formula  symmetry  case  theory  density of states within about 0.4 eV of the Fermi energy [states/eV per atom]
Al3Mo5  C2/c  Cr_Mo center (14-fold site), 1-in-20 replacement  DFT (PBEsol)  0.628
Al3Pt5  Pbam  Tl_Al center (next to 2 Al and 10 Pt), 1-in-12 replacement  AM05  0.292